First-principles data

orthorhombic ordered Hf$_{0.25}$Ti$_{0.75}$N (space group Cmmm) | PBEsol | bulk modulus: 290 GPa
tetragonal Ba2 Ge1 S10 Sb4 (space group P4$_2$/mbc) | r2SCAN+rVV10 | bulk modulus: 26 GPa